First-principles data

triclinic ZrTiTa2Sn2Te12 [P1] by MACE-MPA-0 (machine-learned potential) (remark: doubtful: it includes the strain energy of another functional's geometry) → energy of mixing from ZrTaSnTe6 and TiTaSnTe6 in the Cm structure 1.077 meV/atom